DFT-HSE06 run on Li2PbPuBr8 [#2] finished: theoretical minimum direct band gap = 1.50 eV